Q: What does r²SCAN+rVV10 give for Cs2Pb2O3 [I213]?
A: The volume per atom is 26.1 Å3/atom.